First-principles data

formula & space group & case & theory & remark & result \\
\hline
AuCu3-type LaTl$_{3}$ & - & - & PET-OMat-S (machine-learned potential) & - & longitudinal speed of sound in a polycrystal 2.540 km/s; transverse speed of sound in a polycrystal 1.329 km/s; elastic Debye temperature 143.2 K \\
Cd$_{5}$Li$_{2}$ & P4/mbm & keeping the Li$_{2}$Sn$_{5}$ lattice & DFT (PBEsol) & doubtful & density of states within about 0.4 eV of the Fermi level 0.345 states/eV per atom \\